Calculated properties

Crystal; Symmetry; Case; Theory; Remark; Result; measured
Zn3Sb2P4; No. 33; -; r²SCAN+rVV10; -; net magnetic moment μ 0.00 μB/atom; -
Co5Al2Te3; No. 164; -; r²SCAN+rVV10; the magnetic order is undecided; net magnetic moment μ 0.33 μB/atom; -
TcNiSi2; C2; -; DFT-r2SCAN; -; formation energy -0.48 eV/atom; -
Ti7B3; No. 12; -; DFT-r2SCAN; -; "maximum local magnetic moment 0.79 μB; μ_0M_s 0.00 T; magnitude of the spin polarization at the Fermi level 0.00 %; FM stabilisation energy against the most favourable competing order -34 meV per magnetic atom"; -
SrGe2VO6; No. 5; -; r²SCAN+U; -; volume per atom 13.3 Å³/atom; -
CaBr2F8; No. 124; -; r²SCAN+rVV10; -; "modulus of elasticity in shear 17 GPa; modulus of elasticity 40 GPa"; -
Zr4MnSi; No. 124; -; DFT-r2SCAN; -; "maximum local magnetic moment 3.38 μB; μ_0M_s 0.00 T; magnitude of the spin polarization at the Fermi level 0.00 %; FM stabilisation energy against the most favourable competing order -26 meV per magnetic atom"; -
LiPdAg4; No. 12; -; the RPA on formation and cohesion (on r²SCAN's orbitals); -; "RPA cohesive energy 2.81 eV/atom; random-phase-approximation (RPA) formation energy -0.15 eV/atom"; -
Na4LiMnOF5; No. 160; -; r²SCAN+U; -; computed minimum direct energy gap 2.10 eV; -
silver gallium disulfide; No. 227; (110) surface; DFT-r2SCAN; -; γ_surf 0.26 J m⁻²; -
Fe4Ni2Pt; No. 123; -; DFT-r2SCAN; -; "mass per unit volume 9.65 g/cm^3; energy above the lowest-energy combination of other phases 208 meV atom⁻¹; cohesive energy per atom 4.78 eV/atom; density of states at the Fermi level 0.66 per eV per atom"; -
PdSiS3; No. 51; -; DFT-HSE06; -; computed bandgap energy 2.07 eV; -
BeCrN2; No. 160; -; DFT-PBEsol; -; formation energy -0.85 eV/atom; -
Li4CoFeS4; No. 1; compare: mixture; DFT-PBEsol; -; "V_PBEsol 14.91 Å³/atom; PBEsol formation energy -0.854 eV/atom; maximum local magnetic moment (PBEsol) 2.14 μB"; -
SiB5C; C2/m; (11-1) surface; DFT-r2SCAN; may be polar; γ_surf 2.92 J m⁻²; -
Ta3CoB4; No. 12; -; DFT-r2SCAN; -; "mass per unit volume 12.91 g/cm^3; energy above the lowest-energy combination of other phases 38 meV atom⁻¹; cohesive energy per atom 7.39 eV/atom; density of states at the Fermi level 0.29 per eV per atom"; -
Ru2VO5; No. 63; -; r²SCAN+U; -; formation energy -1.45 eV/atom; -
RhAu3Sb2; No. 1; -; r²SCAN+rVV10; -; volume per atom 19.8 Å³/atom; -
Au2WSiTe5; No. 2; -; r²SCAN+rVV10; -; formation energy -0.04 eV/atom; -
GeSi2P4; No. 121; -; r²SCAN+rVV10; -; computed bandgap energy 0.34 eV; -
HoGaBr6; No. 166; -; r²SCAN+rVV10; 4f moments left out; net magnetic moment μ 0.00 μB/atom; -
LiAlH4; P21/c; species: H2, floor: H2 0.35; r²SCAN0; -; "average E_des (full H2 desorption) 0.53 eV per molecule; theoretical gravimetric H2 release capacity 10.62 %"; -
CoHf2O5; No. 194; -; r²SCAN+U; -; net magnetic moment μ 0.00 μB/atom; -
Ni2CoS6; No. 58; -; DFT-r2SCAN; -; "mass per unit volume 4.47 g/cm^3; energy above the lowest-energy combination of other phases 26 meV atom⁻¹; cohesive energy per atom 3.94 eV/atom"; -
Al4Ge3; Amm2; -; DFT-r2SCAN; -; computed bandgap energy 0.00 eV; -
Fe2Al2Si3; No. 229; -; DFT-r2SCAN; -; formation energy 0.04 eV/atom; -
thulium(II) telluride; No. 194; -; DFT-r2SCAN; -; incompressibility 70 GPa; TmTe (Fm-3m): bulk modulus = 38 GPa (single crystal, 300 K, from (c11+2c12)/3)
Fe2Co; P-3m1; -; DFT-r2SCAN; -; net magnetic moment μ 2.40 μB/atom; -
Cr3Mn2; I4/mmm; (100) surface; r²SCAN+rVV10; -; work function Φ 3.93 eV; -
zinc disulfide; No. 194; scheme: MBD-FI, parts: layers; HSE06+MBD-FI (on r²SCAN+rVV10's structures, with its gain from restacking); -; HSE06 exfoliation energy per unit area with many-body dispersion (MBD-FI) 19.8 meV Å⁻²; -
Sr2LaTaO6; No. 4; -; DFT-r2SCAN; -; incompressibility 127 GPa; -
ZrAuTl; No. 216; -; SCAN; -; volume per atom 22.5 Å³/atom; -